{"compound": "WOF4 + SiCl2 → WO(SiCl2F)F3 (insertion, gas phase)", "method": "transition-state theory with Eckart tunneling on PW6B95-D3(BJ)//ωB97X-D3(BJ)", "remark": "the same calculation in ωB97M-V missed its lab check on rates; overstated, as the saddle lies below the reactants; may be far slower at low pressure", "log10 of the rate constant in cm³ molecule⁻¹ s⁻¹ (100 °C, high-pressure limit)": -12.8, "log10 of the rate constant in cm³ molecule⁻¹ s⁻¹ (200 °C, high-pressure limit)": -13.2, "log10 of the rate constant in cm³ molecule⁻¹ s⁻¹ (300 °C, high-pressure limit)": -13.4, "log10 of the rate constant in cm³ molecule⁻¹ s⁻¹ (400 °C, high-pressure limit)": -13.6}
{"compound": "aluminum nitride (AlN)", "system": "defect pair of interstitial nitrogen and a hafnium-on-aluminum substitution, charge -2, Cs symmetry, local vibrational mode: the 2nd highest of 3, mostly of atoms other than the defect's N", "method": "r2SCAN", "share of the mode's kinetic energy (on an N 2.31 Å from the defect's N, the higher in share of 2 such)": 0.73, "share of the mode's kinetic energy (on a nearby Al)": 0.12, "share of the mode's kinetic energy (on the defect's N)": 0.09, "share of the mode's kinetic energy (on an N 2.31 Å from the defect's N, the lower in share of 2 such)": 0.03}
{"compound": "tetragonal InPt5As", "space_group": "P4/mmm, no. 123", "system": "at the r2SCAN equilibrium geometry", "method": "LAK + Boltzmann transport with a constant mean free path", "remark": "the same calculation in r2SCAN missed its lab check; a component's sign depends on the scattering that is assumed", "ordinary weak-field Hall coefficient at 295 K (negative if electron-like) (field along a) [×10⁻¹⁰ m³/C]": -2.29, "ordinary weak-field Hall coefficient at 295 K (negative if electron-like) (field along c) [×10⁻¹⁰ m³/C]": 12.3, "ordinary weak-field Hall coefficient at 295 K (negative if electron-like) (averaged over directions) [×10⁻¹⁰ m³/C]": 2.57}
{"compound": "monoclinic IGZO (InGaZnO4)", "space_group": "P2/m, no. 10", "system": "aluminum-on-zinc substitution, Ga and Zn ordered in rows, charge +1, atom: O with 1 Al at 1.83 Å and 2 Ga at 1.96 to 1.97 Å, 1.8 Å from the defect", "method": "PBEsol ΔSCF on r2SCAN geometries", "remark": "such values missed their lab check", "core-level O 1s binding-energy shift (relative to the same site in the perfect crystal) [eV]": 0.70, "core-level O 1s binding-energy shift (relative to the mean over O's sites in the perfect crystal) [eV]": 0.96}
{"compound": "SiH3SiH adsorbed on Ni-terminated δ-Ni2Si(100) (axes b < a < c)", "method": "rev-vdW-DF2", "shortest bond from adsorbate Si to surface Ni [Å]": 2.30, "shortest bond from adsorbate Si to surface Si [Å]": 2.65, "shortest bond from adsorbate H to surface Ni [Å]": 1.55, "longest Si-H bond length within the adsorbate [Å]": 1.79, "Si-Si bond length within the adsorbate [Å]": 2.57}
{"compound": "amorphous oxide with a metal composition of In:Ga:Zn = 4:2:3", "system": "O atom (bonded to 2 In and 1 Zn; 3.92 Å from the defect) at an O vacancy holding two H (charge +2; as one H on metal and a hydroxyl; the missing O was bonded to 1 In, 1 Ga and 2 Zn; nearest metals Ga at 1.8 Å, Zn at 2.1 Å, In at 2.5 Å, Zn at 2.9 Å and Zn at 3.5 Å)", "method": "HSE06 on r2SCAN geometries", "remark": "such values missed their lab check; a learned potential made the glass", "quadrupole coupling C_Q of ¹⁷O [MHz]": 5.65}
{"compound": "amorphous In-Ga-Zn oxide (In:Ga:Zn = 1:2:1)", "system": "O atom (bonded to 2 In and 1 Ga; 3.56 Å from the defect) at an O vacancy holding two H (charge 0; as two H on metals; the missing O was bonded to 1 Ga and 3 Zn; nearest metals Zn at 1.7 Å, Zn at 1.9 Å, Zn at 1.9 Å, Ga at 2.4 Å and In at 3.5 Å)", "method": "r2SCAN", "remark": "such values missed their lab check; a learned potential made the glass; includes a lasting rearrangement of the glass", "quadrupole coupling C_Q of ¹⁷O [MHz]": 4.91, "field-gradient asymmetry η": 0.61}
{"compound": "adsorbed TiH(NH2) on N/Ti-terminated TiN(100)", "method": "RPBE//rev-vdW-DF2", "remark": "the same calculation in rev-vdW-DF2 missed its lab check", "formation energy (against Ti(s) and NH3(g)) [eV]": 0.04}
{"compound": "amorphous In-Ga-Zn oxide (In:Ga:Zn = 2:1:2)", "system": "O atom (bonded to 1 In, 1 Ga and 1 Zn; 1.77 Å from the defect) at interstitial H (charge +1; as a hydroxyl; nearest metals Zn at 2.4 Å, In at 2.5 Å, Ga at 2.5 Å, Ga at 2.5 Å and Zn at 2.6 Å)", "method": "r2SCAN", "remark": "not checked against measurements; a learned potential made the glass; without the cell's charged background, about 0.2 eV higher per unit of positive charge; with the core hole its sign may differ", "initial-state O 1s binding-energy shift (relative to its element's mean in the defect-free film) [eV]": 0.26, "initial-state O 1s binding-energy shift (relative to the same atom without the defect) [eV]": 0.23}
{"compound": "Si2N2O", "space_group": "Cmc21", "system": "C on N's site, charge 0, spin 1/2, about C1 symmetry, nucleus: Si with 1 O at 1.62 Å, 2 N at 1.72 to 1.73 Å and 1 C at 1.81 Å, 1.81 Å from the atom with the most spin", "method": "DD-PBE0 on HSE06 geometries", "net spin on the atom (in its Voronoi cell) [electrons]": 0.014}
{"compound": "gas-phase DI channel e⁻ + CF2CFCF2 → 2e⁻ + CF2CFCF⁺ + F", "system": "parent molecule: pentafluoroallyl radical", "method": "r2SCAN-D4//ωB97X-D3(BJ)", "remark": "not checked against measurements", "thermochemical threshold energy at 0 K [eV]": 13.29}
{"compound": "amorphous oxide with a metal composition of In:Ga:Zn = 5:1:3", "system": "In atom (bonded to 5 O; 2.56 Å from the defect) at interstitial H (charge +1; as a hydroxyl; nearest metals In at 2.5 Å, In at 2.6 Å, In at 2.7 Å, In at 2.7 Å and In at 3.0 Å)", "method": "LAK on r2SCAN geometries", "remark": "such values missed their lab check, which had only other elements; a learned potential made the glass", "quadrupole coupling C_Q of ¹¹⁵In [MHz]": -358}
{"compound": "4H-SiC", "space_group": "P63mc", "system": "As on Si's site next to interstitial N, 4H polytype, charge +1, spin 1/2, on the quasi-cubic site of Si, about C1 symmetry, nucleus: C with 1 N at 1.35 Å, 1 Si at 1.80 Å and 1 As at 1.84 Å, with the most spin", "method": "PBEsol on HSE06 geometries", "isotropic ¹³C hyperfine coupling a [MHz]": 51.8, "axial ¹³C hyperfine coupling b (A∥ = a + 2b) [MHz]": 58.9, "net spin on the atom (in its Voronoi cell) [electrons]": 0.599}
{"compound": "(0001) face of beta-Si3N4 carrying 6.0 NH2 sites and 6.0 NH sites per nm²", "system": "band of the antisymmetric N-H stretch of weakly hydrogen-bonded NH2 bonded to Si (one mode per cell) at the reacting site before the step N-H* + SiH2I2 → N-SiH2I* + HI, 1.5 nm² surface cell", "method": "PBEsol", "remark": "such values missed their lab check in r2SCAN+rVV10", "harmonic wavenumber [cm-1]": 3509}
{"compound": "HF-adsorbed a-Al2O3 (5.4 HF/nm², initially bare surface)", "system": "1.11 nm² supercell", "method": "r2SCAN+rVV10", "remark": "a rebuilt layer, which a real surface needn't reach; from a provisional projection; one patch of a glass that a learned potential made; the slab may be too thin", "mean ICOHP of the intact back bonds to O before the modification (surface Al bonded to 1 F of the added atoms) [eV]": -6.12, "mean ICOHP of the intact back bonds to O after the modification (surface Al bonded to 1 F of the added atoms) [eV]": -5.81}
{"compound": "gaseous Si(NMe2)3(OEt)", "system": "name: tris(dimethylamino)(ethoxy)silane", "method": "binary-encounter-Bethe (BEB) theory on Hartree-Fock orbitals with an ωB97M-V threshold", "remark": "not checked against measurements", "total electron-impact ionization cross section at 8 eV [Å²]": 0.0227, "total electron-impact ionization cross section at 10 eV [Å²]": 0.479, "total electron-impact ionization cross section at 12 eV [Å²]": 1.34, "total electron-impact ionization cross section at 15 eV [Å²]": 3.51, "total electron-impact ionization cross section at 20 eV [Å²]": 10.0, "total electron-impact ionization cross section at 30 eV [Å²]": 20.5}
{"compound": "gas-phase dissociative ionization e⁻ + Pd(allyl)H → PdH + allyl⁺ + 2 e⁻", "method": "ωB97M-V//ωB97X-D3(BJ)", "remark": "not checked against measurements; unsure, as CCSD(T) disagrees", "thermochemical threshold energy at 0 K [eV]": 10.00}
{"compound": "reactant complex of the gas-phase protolysis Rh(cod)Cp + HCl → Rh(cod)Cl + CpH", "system": "singlet; cod: 1,5-cyclooctadiene", "method": "ωB97X-D3(BJ)", "entropy at 298 K and 1 bar relative to the separated reactants [J/(mol K)]": -137.9, "total Hirshfeld charge on the first reactant's atoms [e]": 0.04}
{"compound": "loss of NH2 from W(NH2)2 to give W(NH2) in the gas phase", "method": "r2SCAN-D4//ωB97X-D3(BJ)", "remark": "not checked against measurements; a ground state's spin is unsure", "bond dissociation energy at 0 K [eV]": 4.20}
{"compound": "vacant O site in amorphous In–Ga–Zn oxide (In:Ga:Zn = 3:2:1)", "system": "174-atom cell, configuration 3, Fermi energy at the conduction band edge, ½O2 reference", "method": "HISS", "remark": "a learned potential made the glass; not checked against measurements", "formation energy at the most stable site (charge +2) [eV]": 3.05, "formation energy at the most stable site (charge 0) [eV]": 2.96}
{"compound": "amorphous Ta2O5 surface with an OH density of 4.7 nm⁻²", "system": "reaction C2H5O* → C2H4 + O* + H* at a full inhibitor layer of ethanol (bound by EtOH + OH* → C2H5O* + H2O; 4.7 per nm²), surface cell area 1.27 nm²", "method": "HSE06-D3(BJ)//r2SCAN+rVV10", "remark": "r2SCAN+rVV10 missed its lab check on layers' densities and losses; one patch of a glass that a learned potential made; the slab has a lower form", "activation barrier [eV]": 2.24, "reaction energy (to the adsorbed products) [eV]": 1.46, "reaction energy (to the separated products) [eV]": 1.88, "desorption energy of the gaseous product [eV]": 0.42}
{"compound": "SiF2I adsorbate on a Si/Ti-terminated (131) slab of C54-type TiSi2 (bulk axes a < b < c)", "method": "optB88-vdW//rev-vdW-DF2", "remark": "the same calculation in rev-vdW-DF2 missed its lab check", "formation energy (against HF(g), SiH4(g), HI(g) and H2(g)) [eV]": -5.35}
{"compound": "*CCHCHCHCHC + *O → *CCHCHCCHC + *OH on Rh(111)", "method": "optB88-vdW//rev-vdW-DF2", "remark": "not checked against measurements", "reaction energy (each species adsorbed separately) [eV]": 0.54}
{"compound": "a shorted capacitor of wurtzite GaN (0001) between Si-ended CoSi2(111) electrodes", "system": "8 cation planes thick, fluorite-type CoSi2 strained to fit the film, abrupt single-domain model, at the interface that the polarization points away from", "method": "r2SCAN+rVV10", "remark": "not checked against measurements; an electrode reconstructed", "areal density of contacts from the film's N to the electrode's Si [per nm²]": 8.6, "shortest length of contacts from the film's N to the electrode's Si [Å]": 1.83, "mean length of contacts from the film's N to the electrode's Si [Å]": 1.84, "areal density of contacts from the film's N to the electrode's Co [per nm²]": 2.9, "shortest length of contacts from the film's N to the electrode's Co [Å]": 2.03, "mean length of contacts from the film's N to the electrode's Co [Å]": 2.03}
{"compound": "OH-terminated α-quartz SiO2(0001) (9.7 geminal silanols/nm²)", "system": "etch step (*O)2SiF2 + HF(g) → (*O)SiF3 + *OH (HF breaking the Si-O back bond), 1.44 nm² supercell", "method": "r2SCAN+rVV10", "length of the new Si-F bond in the product [Å]": 1.58, "length of the new O-H bond in the product [Å]": 0.97}
{"compound": "beryllium and hafnium co-doped AlN, rocksalt phase, at 4.17% and 4.17% of the cation sites, respectively", "system": "σ = 0, single SQS configuration, Al44Be2Hf2N48", "method": "r2SCAN+rVV10", "effective coordination number of N": 5.8, "mean bond length of N [Å]": 2.018}
{"compound": "aqueous [SeO3]²⁻", "system": "trigonal pyramidal, singlet", "method": "B3LYP-D4/C-PCM with no outer waters", "zero-point energy [kJ/mol]": 18.8, "harmonic wavenumber of the symmetric stretch of the bonds to Se [cm-1]": 755, "coordination number of Se": 3}
{"compound": "gas-phase reaction e + SnFCl → SnCl + F⁺ + 2e", "method": "B2GP-PLYP-D3(BJ)//ωB97X-D3(BJ)", "remark": "not checked against measurements", "thermochemical threshold energy at 0 K [eV]": 22.43}
{"compound": "shorted FeCAP made of (001)-oriented Pca21 Hf0.5Zr0.5O2 and W(110) electrodes", "system": "8 cation planes thick, ordered alloy, bcc W strained to fit the film, abrupt single-domain model, polarization counted from cubic fluorite, with Al in place of all the outermost cations and 1/2 O removed for each outermost cation at its top interface", "method": "PBEsol on r2SCAN+rVV10 geometries", "remark": "not checked against measurements", "difference between the polarities in the two interfaces' mean electron barrier (polarized up minus down) [eV]": -0.60, "energy difference between the polarities (polarized up minus down) [J/m²]": -0.40}
{"compound": "bare Cu(111) versus amorphous Si2N2O with 1.7 NH2, 3.4 OH and 3.4 NH per nm²", "system": "initial uptake of (cyclopentadienyl)tris(dimethylamido)hafnium with no inhibitor, precursor at 10 Pa", "method": "transition-state theory on rev-vdW-DF2//r2SCAN+rVV10 (no better than guessing on published processes)", "remark": "this method missed its lab check on sticking probabilities; first steps on ideal surfaces, not a film's selectivity; one patch of a glass that a learned potential made; the slab has a lower form; this approach missed its lab check on selectivity; uptake on Cu(111) may be too high", "log10 of the uptake rate on Cu(111) over that on Si2N2O (150 °C)": -1.6, "log10 of the uptake rate on Cu(111) over that on Si2N2O (250 °C)": -2.3, "log10 of the uptake rate on Cu(111) over that on Si2N2O (350 °C)": -2.2}
{"compound": "fluorinated monoclinic HfO2(-111), with 18.3 F per nm²", "system": "reaction Hf* + F* + NH3(g) → Hf(NH2)* + HF(g) at a top Hf atom (originally bonded to already come out onto the surface, 6.3 Å from its site, and has 6 F), in a rebuilt form of the surface, 1.31 nm² cell", "method": "r2SCAN+rVV10", "remark": "not checked against measurements; the surface has many rebuilt forms, and lower ones may exist; the surface is metastable, as it has a lower form", "reaction energy of the ligand's uptake [eV]": 0.91}
{"compound": "Cl⁻ formation from gaseous HfH2Cl2 by electron-induced ion-pair dissociation, leaving HfH2Cl⁺", "method": "r2SCAN-D4//ωB97X-D3(BJ)", "remark": "not checked against measurements", "thermochemical threshold energy at 0 K [eV]": 9.43}